Calculated properties

Within RPBE-D3//r²SCAN+rVV10, CF2 on clean monoclinic HfO2(-111) (coverage 0.76 per nm², reacted: split into CF (on Hf and O) and F (on Hf), 1 C-F bond opened) (remark: not checked against measurements; other products may be lower) is found to have an energy change on reactive adsorption of the gas-phase molecule (negative if exothermic) of -2.87 eV.
An O atom (in a molecule with no bond to the surface; bonded to C and Si; accepting an H bond from O) of intact adsorbed SiMe3(OMe) on SiO2(101) (α-cristobalite, single SiOH: 4.9 nm⁻²) (coverage = 0.61/nm2) was studied in HSE06 ΔSCF on r²SCAN+rVV10 geometries (remark: not checked against measurements), where its core-level O 1s binding-energy shift (relative to O bonded to C and Si in gaseous SiMe3(OMe)) equals 0.44 eV.
Within binary-encounter-Bethe (BEB) theory on Hartree-Fock orbitals with an ωB97M-V threshold, gaseous Sn(hmds)2 (name: bis(bis(trimethylsilyl)amido)tin) (remark: not checked against measurements) is found to have a maximum total electron-impact ionization cross section of 53.8 Å² and an E(σ_max) for electron-impact ionization of 71 eV.
Within r²SCAN, Cl on O's site in amorphous In-Ga-Zn oxide (In:Ga:Zn = 1:3:2) (at an O site originally bonded to Ga at 1.84 Å, Zn at 1.98 Å, Ga at 2.01 Å, Zn at 2.16 Å) (remark: a learned potential made the glass; not checked against measurements; one site in one model; a lower form of another sort isn't counted) is found to have a V_O filling energy per ½Cl2 (charge 0 vacant, +1 occupied, εF at the CBM, negative if energy is released) of -1.15 eV and a V_O filling energy per ½Cl2 (charge +2 vacant, +1 occupied, εF at the CBM, negative if energy is released) of -0.88 eV.
Within r²SCAN, the metal with the most spin at interstitial H (charge 0; with a neutral H atom or a hole on O) in reduced-density amorphous InGaZnO4 (ρ = 5.53 g cm⁻³) (remark: a learned potential made the glass; the isotropic part lacks core polarization; such forms are almost never the stable ones; most sites ionize in HSE06) is found to have an isotropic ⁶⁷Zn hyperfine coupling (mean over 9 sites where that is Zn) of -48.0 MHz, an isotropic ⁶⁷Zn hyperfine coupling (lowest of 9 sites where that is Zn) of -72.0 MHz, an isotropic ⁶⁷Zn hyperfine coupling (highest of 9 sites where that is Zn) of -7.0 MHz and a scatter (1σ) of the isotropic ⁶⁷Zn hyperfine coupling (over 9 sites where that is Zn) of 21 MHz.
Within r²SCAN+rVV10, the Cl_Se + V_Se pair on opposite faces of a free-standing 2H-WSe2 monolayer (remark: not checked against measurements) is found to have an E^f[D^0] with Cl2 gas and solid Se as reservoirs of 3.27 eV.
Within optB88-vdW//rev-vdW-DF2, the reaction Al(EtCp)I2* → Al(EtCp)I* + I* on Al/Co-terminated CoAl(110) (remark: the same calculation in rev-vdW-DF2 missed its lab check; a bond is so stretched that an adsorbate may be little more than its pieces; the barrier may be far too high, as the path may not begin at the reactant's lowest pose) is found to have a transition-state energy relative to the adsorbed reactant of 0.62 eV.
Within PBEsol on rescaled r²SCAN geometries, the H–vacancy complex in tantalum (Im-3m, No. 229) (remark: not checked against measurements) is found to have a common logarithm of the vacancy content per matrix atom that puts half of the H in H–vacancy complexes at 100 °C of -6.1, a common logarithm of the vacancy content per matrix atom that puts half of the H in H–vacancy complexes at 400 °C of -3.6 and a common logarithm of the vacancy content per matrix atom that puts half of the H in H–vacancy complexes at 800 °C of -2.5.
Within r²SCAN, an O atom (neighbours Ga at 1.81 Å (which has 4 O), Ga at 1.85 Å (3 O), Zn at 2.00 Å (4 O); 2.78 Å from the defect) at an O vacancy (charge +1; the missing O was bonded to 1 In, 2 Ga and 1 Zn; nearest metals Ga at 1.7 Å, Zn at 2.2 Å, In at 2.6 Å, Ga at 2.8 Å and Ga at 3.1 Å) in amorphous In-Ga-Zn oxide (In:Ga:Zn = 1:3:6) (remark: not checked against measurements; a learned potential made the glass; this form is never the stable one in HSE06) is found to have an oxygen-17 isotropic hyperfine coupling (HFC) of -34.5 MHz, a smallest-magnitude principal component of the oxygen-17 hyperfine interaction of -25.0 MHz, an intermediate-magnitude principal component of the oxygen-17 hyperfine interaction of -25.4 MHz and a ¹⁷O hyperfine principal value (largest in magnitude) of -53.1 MHz.
Within RPBE on rescaled r²SCAN geometries, a freestanding 1.18-nm-thick (111)-oriented thin film of scandium trialuminide (Pm-3m, No. 221) (5 atomic layers thick, top surface covered by an ordered oxygen overlayer at 3.5 atoms nm⁻², T = 300 K, current ∥ [1-21]) (remark: not checked against measurements) is found to have a ballistic Landauer conductance per unit width at μ − EF = -0.2 eV of 5.96 G₀/nm, a ballistic Landauer conductance per unit width at μ − EF = -0.1 eV of 5.36 G₀/nm, a ballistic Landauer conductance per unit width at μ − EF = +0.1 eV of 5.17 G₀/nm and a ballistic Landauer conductance per unit width at μ − EF = +0.2 eV of 5.20 G₀/nm.
Within ωB97M-V/SMD//B3LYP-D4 with no outer waters, the aqueous conversion of [TiO(C2O4)(OH)2]²⁻ (distorted square pyramidal, singlet, ligand bound by 2 carboxyl O) to [TiO(C2O4)(OH)2(H2O)]²⁻ (octahedral, singlet, ligand bound by 2 carboxyl O) (balanced by liquid water; ligand, in any protonation state: oxalate) (remark: not checked against measurements) is found to have a standard free energy change ΔG° at 25 °C of 19.4 kJ mol⁻¹.
Within r²SCAN+rVV10, one Co atom on free-standing monolayer h-BN with a V_B + 3 O complex (single B vacancy, 3 rim atoms replaced by O) (as-landed position, N_sheet = 71 with PBC) is found to have an E_HOMO vs. vacuum level on the side with the atom of -3.29 eV and a LUMO level, with the atom-side vacuum level as zero of -1.71 eV.
Within r²SCAN+rVV10, the reaction O-H* + Ru(EtCp)(dmpd) → O-Ru(EtCp)* + Hdmpd (first ligand exchange; dmpd = 2,4-dimethylpentadienyl) on hydroxylated alpha-Al2O3 (0001) surface with 15.3 bridging OH groups per square nanometre (1.37 nm² surface cell) (remark: not checked against measurements) is found to have an adsorption energy prior to reaction, negative for binding of -1.04 eV, an energy of reaction between isolated reactants and isolated products of 0.95 eV, a reaction energy from separated reactants to separated products, best site found of 0.56 eV and an E_rxn with the gaseous product still adsorbed, relative to the separated reactants of 1.19 eV.
The reaction Si-O + H2O → Si-OH + H-O of one molecule with one Si-O bond in ZrSiO4 glass (at one 1.64 Å bond between the attacked Si (bonded to 4 O) and the leaving O (bonded to 1 Si and 2 Zr, at 100° and 137° to the bond), selected for its low transition state) was studied in PBE0-D3(BJ) on r²SCAN+rVV10 geometries (remark: barely checked against measurements; a learned potential made the glass; other bonds change too; probably about 0.2 eV too low, to judge by coupled cluster on molecules; the search is unsure in glasses with a metal; the highest of 2 saddles; includes the molecule's move from another atom, where it may react more easily; the attacked bond doesn't fully break), where its activation energy relative to the molecule's lowest-energy state next to the bond equals 1.22 eV.
Mg-substituted wurtzite Al0.75Sc0.25N, 6.25% on cation sites, with 2.08% of N sites vacant to compensate (zero pressure, one Al33Sc12Mg3N47 SQS) was studied in r²SCAN+rVV10, where its Al effective coordination number equals 3.9, its mean Al bond length equals 1.898 angstrom, its Sc effective coordination number equals 3.9, its mean Sc bond length equals 2.076 angstrom, its Mg effective coordination number equals 3.6 and its mean Mg bond length equals 2.046 angstrom.
the deposition of NiSi2(s) from Ni(CH2CHCH2)2(g) and 6 SiH2I2(g), releasing 4 SiHI3(g), 2 CH3CHCH2(g) and 3 H2(g) was studied in rev-vdW-DF2 (remark: this method missed its lab check, putting depositions too far uphill), where its reaction energy without zero-point or thermal corrections equals -3.14 eV, its Gibbs free energy change at 200 °C for gaseous reactants and products each at 1 bar equals -4.01 eV, its Gibbs free energy change at 300 °C for gaseous reactants and products each at 1 bar equals -4.20 eV and its Gibbs free energy change at 400 °C for gaseous reactants and products each at 1 bar equals -4.41 eV.